First-principles data

Formula, System, Method, Remark, "Si 2p3/2 core ionization energy (relative to the vacuum level of the surface with no adsorbate, calibrated using one experimental peak) [eV]", Binding energy offset of the silicon 2p3/2 photoemission peak from the substrate's own peak [eV]
"bare Si(100), with buckled dimers (p(2×2))", "surface Si atom (bonded to 3 Si, and to Cl of the adsorbate; 0.6 Å below the adsorbate-free surface's top heavy atom) beside intact adsorbed SiMe2Cl2, coverage 0.85 per nm²", PBEsol ΔSCF on r²SCAN+rVV10 geometries, "its lab check passed, but had no case like this; at best metastable, as a reacted form is lower", 105.04, 0.70
"SiO2(101) (α-cristobalite, OSiMe3: 2.4 nm⁻², OH: 2.4 nm⁻²)", "surface Si atom (bonded to O and 2 C, and to F of the adsorbate; 1.5 Å below the adsorbate-free surface's top heavy atom) beside reacted F2 (split into F (on Si) and CH3F (with CH3 from the slab, with no bond to the surface)), θ = 0.61 nm⁻²", PBEsol ΔSCF on r²SCAN+rVV10 geometries, "its lab check passed, but had no case like this; one of several forms of this termination; other products may be lower", 106.80, -0.78